Compound & Symmetry & System & Functional & Remark & Result \\
\hline
gaseous LaH(NMe2)2 & - & name: bis(dimethylamido)hydridolanthanum & binary-encounter-Bethe (BEB) theory on Hartree-Fock orbitals with an ωB97M-V threshold & not checked against measurements & Maxwellian electron-impact ionization rate coefficient at T$_e$ = 2 eV 1.2e-15 m³/s; Maxwellian electron-impact ionization rate coefficient at T$_e$ = 3 eV 7.3e-15 m³/s; Maxwellian electron-impact ionization rate coefficient at T$_e$ = 5 eV 3.7e-14 m³/s; Maxwellian electron-impact ionization rate coefficient at T$_e$ = 10 eV 1.7e-13 m³/s \\
zinc-doped ZrO$_2$, monoclinic P21/c polymorph, 3.12% cation-site substitution, 1.56% of O sites vacant as compensation & - & epitaxially strained to the (001) plane of the polar phase at +2% biaxial strain, in its own lowest-energy orientation, single Zr$_{31}$ZnO$_{63}$ SQS & PBEsol & not checked against measurements & shortest pseudocubic lattice parameter 5.147 Å; intermediate pseudo-cubic cell parameter 5.150 Å; maximum pseudocubic lattice parameter 5.356 Å \\
clean Co(0001) & - & C atom (bonded to O and Ru, and to 3 Co of the surface; one of 2 alike) of intact adsorbed tricarbonyl(1,3-cyclohexadiene)ruthenium, surface concentration Γ = 1.19 nm⁻² & RPBE ΔSCF on r2SCAN+rVV10 geometries & not checked against measurements & core-level C 1s binding-energy shift (relative to C bonded to O and Ru in gaseous Ru(chd)(CO)3, after adding the adsorbate-free surface's work function) -2.69 eV \\
wet chemical oxidation of the Si-Si bond of Si(SiH$_3$)(OH)$_2$-SiH$_3$ (Si cluster model) with aqueous H$_2$O$_2$ & - & stepwise oxidation mechanism, +1 explicit H2O, 1 M etchant & LC-ωPBE-D3(BJ)/SMD//B3LYP-D4 & this method missed its lab check & Gibbs free energy of activation ΔG‡ at 25 °C for the greatest climb from the reactants or any previously reached minimum 112.3 kJ mol⁻¹; decadic logarithm of the Eyring–Polanyi rate per bond in s⁻¹ at 25 °C with etchant at 1 mol dm⁻³ -6.9 \\
aminated monoclinic HfO2(001), with 3.8 bridging NH2 and 3.8 bridging OH per nm², then modified (NH2 replaced by Br: 2.8 per nm²) & - & recoil ejection of Br from the surface, 1.06 nm² slab at 0 K, Br launched along the outward normal from 0.15 Å below the top atom, 2 bonds to substrate Hf & r2SCAN & not checked against measurements & neutral Br removal energy at frozen geometry 4.93 eV \\
gaseous Ti(OMe)4(OMe2) & - & name: (dimethyl ether)tetramethoxotitanium & r2SCAN-D4//ωB97X-D3(BJ) & not checked against measurements & ionisation energy (vertical) 8.40 eV; ionization energy (adiabatic) 7.88 eV; adiabatic electron affinity (EA_a) 0.02 eV; vertical electron detachment energy of the anion 0.62 eV \\
bromellite (beryllia) & - & Li replacing Be next to F replacing O (Li$_\text{Be}$–F$_\text{O}$), ground-state structure at each charge state q & HSE06 & not checked against measurements & trace of the relaxation volume tensor for q = +1, E$_F$ at the VBM 6.6 Å^3; ΔV$_{rel}$ (q = +1, E$_F$ = E$_C$) 14.6 Å^3; ∂E^f/∂ε$_{biax}$, (001) plane, tensile ε > 0, q = +1, E$_F$ = VBM -146 meV/%; strain derivative of the defect formation energy for uniaxial stress along [100] (tensile strain positive), charge state +1, E$_F$ at the VBM, minimum over defect orientations -61 meV/%; maximum strain derivative of the defect formation energy over orientations, uniaxial tension along [100], charge state +1, Fermi level at the VBM -52 meV/% \\
the reaction SiI4* → SiI3* + I* on Co/Si-terminated CoSi2(110) & - & - & rev-vdW-DF2 & - & d$_{TS}$(Si-I), breaking bond 2.83 Å; abs(ν$_{imag}$) at the TS, rigid slab 28 1/cm; net Bader charge of the adsorbate at the transition state -0.27 e; ZPVE correction to the forward barrier height -0.01 eV \\
(111)-oriented TiN with one NH on every N site of the next growth layer & - & Cl atom (in Cl2Ti; bonded to Ti; accepting an H bond from N; one of 2 alike) of the adsorbed product of the step N-TiCl3* + H → N-TiCl2* + HCl (earlier: TiCl4 binds at N-H and loses Cl as HCl), surface concentration Γ = 1.08 nm⁻² & r2SCAN+rVV10 & an idealized termination; the product may have lower forms & d(Cl–Ti) 2.34 Å; H···acceptor distance of the hydrogen bond accepted from N 2.45 Å; perpendicular height above the outermost heavy atom of the adsorbate-free substrate 2.8 Å \\
one Mo atom on defect-free freestanding single-layer 1T-PtS$_2$ & - & - & HSE06+rVV10 on r2SCAN+rVV10 geometries & the same calculation in r2SCAN+rVV10 missed its lab check; at its deepest site the atom has taken the place of one Pt, which it pushed off & E$_{ads}$ at the most favorable site, referenced to the isolated atom, positive for binding 3.81 eV \\
amorphous indium-zinc oxide (1:3 In:Zn) & - & Zn atom (bonded to 4 O; 2.42 Å from the defect) at interstitial H (charge -1; as a hydroxyl; nearest metals Zn at 2.3 Å, Zn at 2.4 Å, Zn at 2.5 Å, Zn at 2.5 Å and Zn at 2.5 Å) & LAK on r2SCAN geometries & such values missed their lab check; a learned potential made the glass; it may ionize in a larger cell; metals trap two of the electrons, and in HSE06 such forms are almost never as stable as charge +1 & ⁶⁷Zn quadrupolar coupling constant C_Q 17.5 MHz \\
amorphous Ga-Zn oxide (Ga:Zn = 1:2) & - & O atom (bonded to 1 Ga and 3 Zn; 3.86 Å from the defect) at interstitial H (charge +1; as a hydroxyl; nearest metals Zn at 2.5 Å, Ga at 2.5 Å, Zn at 2.6 Å, Zn at 2.9 Å and Zn at 3.1 Å) & r2SCAN & not checked against measurements; a learned potential made the glass; without the cell's charged background, about 0.2 eV higher per unit of positive charge; with the core hole its sign may differ & initial-state contribution to the O 1s binding energy shift from the average over O atoms in the defect-free film 0.07 eV; initial-state oxygen 1s core-electron binding energy minus that of the same atom without the defect 0.02 eV \\
gaseous Y(OH) & - & name: hydroxoyttrium & binary-encounter-Bethe (BEB) theory on G0W0 levels//ωB97X-D3(BJ) & not checked against measurements & Maxwellian electron-impact ionization rate coefficient at T$_e$ = 2 eV 3.5e-15 m³/s; Maxwellian electron-impact ionization rate coefficient at T$_e$ = 3 eV 1.3e-14 m³/s; Maxwellian electron-impact ionization rate coefficient at T$_e$ = 5 eV 4e-14 m³/s; Maxwellian electron-impact ionization rate coefficient at T$_e$ = 10 eV 1.1e-13 m³/s \\
α-cristobalite SiO2(101) with 4.9 single silanols per nm² & - & band of the Si-O stretch of O bonded to Mg and Si (the lower in wavenumber of 2 such; one mode per cell) at the reacting site before the step Mg-O-H* + Hf(NMe2)4 → Mg-O-Hf(NMe2)3* + HNMe2 (earlier: MgCp2 binds at O-H and loses Cp as CpH, then H2O replaces the grafted group's Cp with OH, releasing CpH), 1.6 nm² cell & PBEsol & not checked against measurements; other bonds also changed, which the equation doesn't show; rough, from few k-points & IR band intensity per simulation cell (sum over both field directions parallel to the surface) 360 km/mol \\
SiO2 on Si(110) & - & Si atom (bonded to 4 Si at 2.34 to 2.35 Å; 2.6 Å from the defect's centre; 8.7 Å into the Si from the interface) at interstitial H (charge -1; 8.4 Å into the Si from the interface) in a stack & r2SCAN ΔSCF on HSE06 geometries & atoms' shifts narrowly missed their lab check; one small model of the interface; the frozen core made Si's shifts 12% too large in test molecules & ΔE$_B$(Si 2p) referenced to the mean E$_B$ inside the Si without the defect -0.53 eV \\
t-phase Hf$_{0.5}$Zr$_{0.5}$O$_2$ (P42/nmc) with 6.25% Tm (cation-site basis) and 1.56% compensating O vacancies (O-site basis) & - & zero pressure, one Hf$_{15}$Zr$_{15}$Tm$_2$O$_{63}$ SQS & r2SCAN+rVV10 & not checked against measurements & shortest pseudocubic lattice parameter 5.077 Å; intermediate pseudo-cubic cell parameter 5.085 Å; maximum pseudocubic lattice parameter 5.165 Å \\
beta-silicon nitride & P6$_3$/m & O replacing N next to Hf replacing Si (O$_\text{N}$–Hf$_\text{Si}$), charge 0, spin 1/2, on the N site with 3 Si at a mean 1.73 Å, about Cs symmetry, nucleus: Hf with 4 N at 1.99 to 2.61 Å and 1 O at 2.08 Å, part of the defect and with the most spin & PBEsol on HSE06 geometries & hardly checked against measurements for such a metal; this charge is never the stable one; the orbital term is left out, and may be large; the isotropic part lacks core polarization & Hf-177 isotropic HFCC 13.7 MHz; dipolar ¹⁷⁷Hf hyperfine coupling constant T (A∥ = a$_{iso}$ + 2T) 13.1 MHz \\
baddeleyite (zirconium dioxide) & - & N replacing O next to Ca replacing Zr (N$_\text{O}$–Ca$_\text{Zr}$), charge +2, spin 1/2, on the O site with 3 Zr at a mean 2.09 Å, about C1 symmetry, nucleus: Ca with 6 O at 2.17 to 2.37 Å and 1 N at 2.94 Å, part of the defect, 2.94 Å from the atom with the most spin & PBEsol on HSE06 geometries & the isotropic part lacks core polarization & a$_{iso}$ for calcium-43 0.51 MHz; anisotropic ⁴³Ca hyperfine constant b (A∥ = a + 2b) -0.16 MHz \\
dissociation of adsorbed AlI$_3$ into adsorbed AlI$_2$ and I on the Cl-covered, Al-terminated Al$_3$Ta(110) surface (8.6 Cl nm⁻²) & - & A = 1.4 nm² & optB88-vdW//rev-vdW-DF2 & the same calculation in rev-vdW-DF2 missed its lab check on clean surfaces' barriers; the layer has a lower arrangement that the search missed; the surface itself rearranges; counts from the reactant's rearranged layer; may include a further rebuilding of the surface & transition-state energy referenced to the vapour-phase reactant 0.24 eV \\
amorphous SiOₓ with x = 1.75 (modelled as Si40O70) & - & reaction Si-O + HCl → Si-Cl + H-O of one molecule with one Si-O bond, at one 1.62 Å bond picked as typical, with the attacked Si bonded to 4 O, and the leaving O to 2 Si at an angle of 127° to the bond & r2SCAN+rVV10 & barely checked against measurements; the glass is a bond-switching model; probably about 0.2 eV too low, to judge by coupled cluster on molecules & barrier height ΔE‡ relative to the infinitely separated molecule and glass 1.61 eV; activation barrier ΔE‡ referenced to the molecule's most stable precursor state at the bond 1.84 eV \\
HfZrO$_4$ (HZO) & Pc & Al replacing Hf next to Al replacing Hf (Al$_\text{Hf}$–Al$_\text{Hf}$), polar orthorhombic phase, Hf and Zr in alternate (001) planes, charge -1, spin 1/2, about C1 symmetry, nucleus: Zr with 7 O at 2.05 to 2.35 Å, 3.52 Å from the atom with the most spin & r2SCAN on HSE06 geometries & this charge is never the stable one & ⁹¹Zr nuclear quadrupole coupling constant (NQCC) -26.4 MHz; Voronoi spin population of the atom -0.001 electrons \\
Ag & Fm-3m & free-standing 0.71 nm thick (111) film, 3 atomic layers, with 6.9 F atoms/nm² adsorbed in an ordered layer on the top face & r2SCAN & - & DOS at E$_F$ per conductor atom 0.245 states/(eV atom) \\
an extra N atom in amorphous Ru72B28 & - & in one cell, at the highest saddle of the easiest endless path, with nearby atoms B 1.57, Ru 2.01, Ru 2.01, Ru 2.02, Ru 2.04, Ru 2.49 Å away & r2SCAN & a learned potential made the glass & q$_{Bader}$(N) -1.42 e; approximate partial volume of N 7.3 Å^3; maximum host-atom displacement d$_{max}$ (found for ruthenium) 0.26 Å \\
otherwise adsorbate-free Ge(001)-2×1 at −1.5% in-plane strain & - & reaction SiH2Cl* → SiH2* + Cl* (decomposition of an adsorbed fragment; the group's Cl moves to a surface Ge atom that is three or more bonds from its site, and its Si atom bonds to a surface Ge atom that is two bonds from its site) at the two atoms of one dimer (Ge-SiH2Cl and Ge-Cl), surface supercell of 2.48 nm² & RPBE//r2SCAN+rVV10 & not checked against measurements; the reference surface relaxed to a lower form & ΔE to the best-site product found 0.12 eV \\